Computed values

Mo3Co3Al2 (space group No. 155)
functional: r²SCAN
N(E) within ~0.2 eV of EF: 0.846 states/eV per atom

Ba2Cd (space group No. 139)
functional: GGA-PBEsol
N(E) within ~0.2 eV of EF: 1.027 states/eV per atom
average vF: 4.107 10⁵ m/s